Calculated properties

[GGA-PBEsol] BN (F-43m, cubic), Co atom occupying a B lattice site (Co_B), substitution level 1/27: calculated widest DOS gap near the Fermi level E_F = 1.641 eV, calculated gap between the highest occupied and lowest unoccupied levels = 0.000 eV [experimental value: undoped BN (zincblende, F-43m): band gap 6.4 eV (300 K, indirect)]
[GGA-PBEsol] InGa4Al3P8 (P-42m, tetragonal), Ge atom occupying a P lattice site (Ge_P) (next to 1 Al, 2 Ga and 1 In), substitution level 1/16 (remark: doubtful): substitution energy E_sub = 1.61 eV
[HSE12s] ScAg8 (I4/mmm): DOS near E_F (about ±0.4 eV) = 0.394 states/eV per atom
[PBEsol+DMFT] 4H-BaRuO3 (P6_3/mmc, hexagonal): maximum dynamically screened moment of a d shell in the paramagnetic state = 0.742 Bohr magnetons, largest instantaneous d-electron local moment = 1.684 Bohr magnetons, quasiparticle mass renormalisation = 1.807
[rev-vdW-DF2] 6R-TaSe2, N atom occupying a Se lattice site (N_Se) (site 3 of 4), substitution level 1/16: DOS near E_F (about ±0.4 eV) = 0.542 states/eV per atom
[HSE] LaRh2P2 (P4/nmm, tetragonal), (100) face, 12.5 Å thick film (remark: doubtful: it includes the strain energy of another functional's geometry): surface energy per unit area = 1.02 J/m²
[HISS] RhPoBr, neutral Rh vacancy (V_Rh) in a sheet, 36 atoms/cell: calculated widest DOS gap near the Fermi level E_F = 1.272 eV, calculated gap between the highest occupied and lowest unoccupied levels = 1.272 eV, total magnetic moment per cell = 1 Bohr magnetons, largest atomic spin magnetic moment = 0.395 Bohr magnetons
[DFT-LDA] SnTe2 (P-3m1, trigonal), neutral Sn antisite on the Te site (Sn_Te), Te-rich case, periodic cell with 27 atoms: E_form = 0.86 eV
[HSE] Ba3SrNb2O9 (P-3m1, trigonal), Au atom occupying a Nb lattice site (Au_Nb), substitution level 1/4: calculated widest DOS gap near the Fermi level E_F = 3.594 eV, calculated gap between the highest occupied and lowest unoccupied levels = 3.594 eV
[BEEF-vdW] PdFeCu3Ni2 (P1, triclinic): calculated band gap E_g = 0.00 eV
[DFT-LDA] Ca2YAl9 (R-3m), neutral Al vacancy (site 1 of 3), 48-atom cell: DOS near E_F (about ±0.4 eV) = 0.432 states/eV per atom
[HSE] LaFeCoB2 (I-4m2), neutral La vacancy, 25-atom cell, from the pure elements (remark: doubtful: it includes the strain energy of another functional's geometry): E_form = 4.01 eV